Computed values

interstitial H near the interface of SiO2 on Si(001) under 1.5% biaxial compression (5.7 Å from interface 1 in a-SiO2, bonded to 1 O for q = +1 and to 1 Si for q = -1) was studied in HSE06 (remark: one site in one model; this method missed its lab check), where its Et − Ev (+1/-1), Si equals 0.91 eV, its trap level depth Ec − Et for the +1/-1 transition, relative to Ec of silicon equals 0.03 eV, its (+1/-1) charge transition level above the VBM of amorphous SiO2 equals 4.77 eV and its CTL (+1/-1) depth below the a-SiO2 CBM equals 2.70 eV.